DFT results

nitrided SiO2 on the polar faces of 4H-SiC, Si atom (bonded to 3 O at 1.61 to 1.63 Å and 1 Si at 2.36 Å; 1.4 Å from the defect's centre; 3.5 Å into the amorphous SiO2 from the interface at the C face (000-1) of 4H-SiC) at an O vacancy (charge 0; 3.4 Å into the amorphous SiO2 from the interface at the C face (000-1) of 4H-SiC) in a stack / HSE06 ΔSCF (remark: atoms' shifts narrowly missed their lab check; one small model of the interface; the frozen core made Si's shifts 12% too large in test molecules) / Si 2p core-level shift relative to the same atom in the defect-free structure -0.53 eV
Pca2₁ ZrO₂ with 6.25% Ho on cation sites, compensated by vacancies on 1.56% of O sites, fully relaxed, one Zr₃₀Ho₂O₆₃ SQS, lowest unconstrained polarization switching pathway found for 32 f.u. / DFT-PBEsol (remark: not checked against measurements) / barrier height for polarization switching 27.0 meV per formula unit
amorphous In-Ga-O with In:Ga = 1:1, In atom (bonded to 5 O; 3.74 Å from the defect) at an O vacancy (charge +2; the missing O was bonded to 2 In and 1 Ga; nearest metals In at 2.3 Å, In at 2.4 Å, Ga at 3.3 Å, In at 3.4 Å and In at 3.6 Å) / DFT-r2SCAN (remark: such values missed their lab check, which had only other elements; a learned potential made the glass) / ¹¹⁵In quadrupolar coupling constant C_Q 133 MHz / EFG tensor asymmetry 0.87
wurtzite ZnO (#186), B_O defect, charge state +3, off-site B (interstitial–vacancy-like), free-carrier scattering neglected, directionally averaged / HSE06 (partly with r2SCAN force constants) + T-matrix and Boltzmann transport (remark: the same calculation in r2SCAN missed its lab check on dopants that give free carriers; the defect's scattering is probably a little low; from a small supercell, whose images affect the defect strongly; the force constants are rough) / phonon thermal conductivity at 300 K and a defect density of 1 × 10¹⁷ cm⁻³ 53.9 W/(m·K) / κL at 300 K with 1 × 10¹⁸ defects/cm³ 51.9 W/(m·K) / phononic thermal conductivity at 300 K with 1 × 10¹⁹ defects per cubic centimetre 41.3 W/(m·K) / kph (300 K, defect conc. 1e20 cm⁻³) 20.1 W/(m·K) / 300 K lattice thermal conductivity at a defect density of 1E21 cm-3 6.73 W/(m·K)
decomposition of adsorbed Mo(N(CH₃)₂)4 to adsorbed Mo(CH₃NCH₂)(N(CH₃)₂)3 and adsorbed H on molybdenum (110) precovered with 14.3 zinc atoms per square nanometer, A = 1.75 nm² / optB88-vdW//rev-vdW-DF2 (remark: the same calculation in rev-vdW-DF2 missed its lab check on clean surfaces' barriers; the barrier may be too high, as the path starts above the reactants' lowest state) / activation energy from the adsorbed reactant 1.45 eV / transition-state energy relative to the gas-phase reactant 0.31 eV
cubic Al₄Sb₃As (#215), Na_Al defect, atomically ordered alloy / DFT-HSE06 (remark: spin-orbit coupling matters here, and is left out) / charge-state transition level (-/2-) referenced to the VBM 0.66 eV / charge-state transition level (-/2-) under the CBM 0.77 eV
theta-Al₂O₃, N_O defect, oxygen site having 3 aluminum neighbours, mean distance 1.83 Å, excess of spin-up over spin-down worth 0 μB at charge +3 and 1 μB at charge +2 / HISS (remark: it has rearranged away from the named sites; the same atoms are lower as another defect) / generalised configuration coordinate offset ΔQ between the +3 and +2 charge states 4.69 amu^½ Å / maximum displacement of any atom between the q = +3 and q = +2 geometries 0.71 Å
amorphous In-Ga-Zn oxide (In:Ga:Zn = 1:3:6), Ga atom (bonded to 4 O; 3.58 Å from the defect) at an O vacancy holding one H (charge -1; as H on metal; the missing O was bonded to 4 Zn; nearest metals Zn at 1.6 Å, Zn at 1.8 Å, Zn at 1.8 Å, Zn at 2.3 Å and Zn at 3.1 Å) / DFT-r2SCAN (remark: such values missed their lab check; a learned potential made the glass; metals trap two of the electrons, and in HSE06 such forms are almost never as stable as charge +1) / C_Q(⁷¹Ga) 16.3 MHz / EFG tensor asymmetry 0.47
cubic W (#229), randomly placed Mo atoms on W sites, c = 25.0/100 per lattice site / r2SCAN on PBEsol geometries / g(EF), electronic density of states per atom at the Fermi level 0.45 states/(eV atom)
CaTiO₃ in the perovskite structure with 4 Na and 4 Nb substituting for Ca and Ti, respectively, per 8 f.u., single quasi-random supercell, zero stress / DFT (LDA) (remark: not checked against measurements; the perovskite cell's tilts and polarity may come from its cation order) / E − 0.5 E(perovskite CaTiO₃) − 0.5 E(perovskite NaNbO₃) 44.7 meV per formula unit
SiH₄/iPr-dad-covered CoSi₂(111) (Si-terminated, 0.7 iPr-dad/nm²), 1.49 nm² cell, iPr-dad: 1,4-diisopropyl-1,4-diazabutadiene / optB88-vdW//rev-vdW-DF2 (remark: the same calculation in rev-vdW-DF2 missed its lab check on clean surfaces; the clean surface's cell may differ in width) / ΔE_ads relative to the clean surface (positive = weaker adsorption) -0.08 eV
clean (001) face of HfO₂ in the monoclinic phase, surface Hf atom (bonded to 5 O, and to 2 F of the adsorbate; 0.8 Å below the adsorbate-free surface's top heavy atom) beside intact adsorbed WF6, surface coverage 0.95 nm⁻² / r2SCAN on r2SCAN+rVV10 geometries (remark: the surface is metastable, as it has a lower form; at best metastable, as a reacted form is lower; a bond of the surface opens) / net Bader charge of the hafnium atom in the ground state 2.61 e / Bader charge on core-ionised Hf, counting the hole's positive charge 2.78 e